Calculated properties

PET-OMAD-S (machine-learned potential) run on Ga₂HgTe₂Se₂ (P1) finished: bulk modulus = 31 GPa
PBEsol run on Pt₂CaGeSi (P4/nmm) finished: bulk modulus = 129 GPa
PBEsol run on Ge₃PO₄F₃ (P1) finished: bulk modulus = 10 GPa
PET-OMat-S (machine-learned potential) run on Cu₇Ag₂ (R3̄) finished: bulk modulus = 125 GPa